Computed values

According to HSE06, MgMn2SnO6 (space group R3, #146) has a computed occupied-unoccupied gap of 1.286 eV and a largest local magnetic moment (spin contribution) of 4.235 μB. According to DD-PBE0, an O dopant on a C site (OC) (site 1 of 5) in SiC (space group P3m1, #156) (site fraction 1/35) (remark: doubtful) has a computed occupied-unoccupied gap of 0.840 eV. According to HSE06+D3(BJ), a Se dopant on an O site (SeO) (2-fold site) in CuSO3 (space group C2/m, #12) (site fraction 1/18) has a computed occupied-unoccupied gap of 2.408 eV, a total spin magnetic moment of the cell of 0.000 μB and a largest local magnetic moment (spin contribution) of 0.737 μB. According to HSE06, CsMnO6At (space group P312) has a computed occupied-unoccupied gap of 2.076 eV and a largest local magnetic moment (spin contribution) of 2.902 μB. According to PBEsol, a Bi dopant on a Te site (BiTe) (site 1 of 2) in InSbTe2 (space group R3m, #160) (site fraction 1/14) has a computed occupied-unoccupied gap of 0.000 eV. According to PBEsol, a neutral In vacancy (next to 4 As) in In2Ga4As5Sb (space group Pm) (24-atom cell) has a computed occupied-unoccupied gap of 0.000 eV. According to DSH, a Cl dopant on an O site (ClO) (site 3 of 3) in NaFeSe2O8 (space group C2/m, #12) (site fraction 1/24) has a computed occupied-unoccupied gap of 2.734 eV, a total spin magnetic moment of the cell of 14 μB and a largest local magnetic moment (spin contribution) of 4.418 μB. At the vdW-DF-cx level, a Ga dopant on a Cd site (GaCd) (site 3 of 8) in Cd4SSe3 (space group P3m1, #156) (site fraction 1/24) shows a computed occupied-unoccupied gap of 0.000 eV. According to r2SCAN, the neutral Ga self-interstitial (Ga_i) in In7GaTe8 (space group C2, #5) (32-atom supercell) has a computed occupied-unoccupied gap of 0.000 eV. According to EV93, a neutral P interstitial in RaIn2P2 (space group P63/mmc) (30-atom cell) has a computed occupied-unoccupied gap of 0.000 eV. At the HSE06 level, a Ti dopant on an Y site (TiY) in 2H delafossite YCuO2 (site fraction 1/8) shows a computed occupied-unoccupied gap of 2.674 eV, a total spin magnetic moment of the cell of 1 μB and a largest local magnetic moment (spin contribution) of 0.883 μB. According to HSE06, V2CrGaO6 (space group R3, #146) has a computed occupied-unoccupied gap of 2.547 eV and a largest local magnetic moment (spin contribution) of 2.544 μB. According to SOGGA11, a vanadium dopant on an In site in roquesite (CuInS2) (site fraction 1/8) has a computed occupied-unoccupied gap of 0.000 eV. At the LDA level, an I dopant on a Te site (ITe) in HgZnSTe (space group P63mc, #186) (site fraction 1/8) shows a computed occupied-unoccupied gap of 0.000 eV. According to r²SCAN+D3(BJ), a neutral Sb-on-In antisite (SbIn) (site 3 of 8) in In8P6AsSb (space group Pm, #6) (32-atom supercell) has a computed occupied-unoccupied gap of 0.085 eV. According to LDA, a neutral Al vacancy (next to 4 Sb) in Ga5Al3As2Sb6 (space group Pm) (32-atom cell) has a computed occupied-unoccupied gap of 0.000 eV. According to PBEsol, a Ge dopant on a Pb site (GePb) (next to 5 S and 1 Se) in Pb7SnS6Se2 (space group P-1, #2) (site fraction 1/14) has a computed occupied-unoccupied gap of 0.150 eV. At the LDA level, a neutral S-on-Bi antisite (SBi) in ScBi2S4Br (space group C2/m, #12) (48-atom supercell) shows a computed occupied-unoccupied gap of 0.000 eV. At the LDA level, a Cl dopant on a S site (ClS) (site 3 of 3) in TiSn3S7Se (space group R3m, #160) (site fraction 1/14) shows a computed occupied-unoccupied gap of 0.000 eV. At the HISS level, a neutral F vacancy defect (VF) in NbGaF6 (space group P312, #149) (24-atom supercell) shows a computed occupied-unoccupied gap of 3.012 eV and a total spin magnetic moment of the cell of 1 μB. According to SOGGA, a Si dopant on a Ga site (SiGa) in KGaSb4 (space group Pnma, #62) (site fraction 1/8) has a computed occupied-unoccupied gap of 0.000 eV. At the r2SCAN level, a Cr dopant on a Fe site (CrFe) in ZrFeZn4 (space group F-43m, #216) (site fraction 1/4) (remark: doubtful: the moment doesn't fit the electron count, so bands are partly filled on this k-mesh) shows a computed occupied-unoccupied gap of 0.000 eV. According to WC, Hg substituting for Ga in GaAl5N3P3 (space group P3m1) (1 in 4) has a computed occupied-unoccupied gap of 0.000 eV. At the HSE06 level, P substituting for O (site 1 of 3) in Cs2CO3 (space group P21/c) (1 in 12) shows a computed occupied-unoccupied gap of 2.028 eV, a total spin magnetic moment of the cell of 1 μB and a largest local magnetic moment (spin contribution) of 0.194 μB. At the DD-r²SCANH level, a neutral Cl vacancy (site 2 of 7) in TlBi2Cl7 (space group P-1) (40-atom cell) shows a computed occupied-unoccupied gap of 2.689 eV, a total spin magnetic moment of the cell of 1 μB and a largest local magnetic moment (spin contribution) of 0.390 μB. According to HSE06, Cd6Hg12Zn3Te19I2 (space group P1) (far pair) has a computed occupied-unoccupied gap of 0.000 eV. At the HSE06 level, Hg2SeTe (space group I-42d, #122) shows a computed occupied-unoccupied gap of 0.000 eV. According to HSE06, an As dopant on a Si site (AsSi) in BaSi2 (space group P4332, #212) (site fraction 1/16) has a computed occupied-unoccupied gap of 0.000 eV. At the r²SCAN+D3(BJ)-ATM+SOC level, a Sn dopant on a Sb site (SnSb) (site 3 of 4) in HgGa4Sb4Te (space group R3m, #160) (site fraction 1/16) shows a computed occupied-unoccupied gap of 0.000 eV. According to B1WC, a Sb dopant on an In site (SbIn) in zincblende InP (space group F-43m, #216) (site fraction 1/16) has a computed occupied-unoccupied gap of 0.791 eV. At the LDA level, an Ag dopant on an In site (AgIn) in CdIn2O4 (space group I41/amd, #141) (site fraction 1/8) shows a computed occupied-unoccupied gap of 0.000 eV. According to HSE06, a Cr dopant on a Cu site (CrCu) in RaCuB2O5 (space group C2, #5) (site fraction 1/6) has a computed occupied-unoccupied gap of 2.480 eV, a total spin magnetic moment of the cell of 9 μB and a largest local magnetic moment (spin contribution) of 3.198 μB.